First-principles data

rhombohedral LiBiO2 (R-3m) by PBEsol => calculated band gap 1.1 eV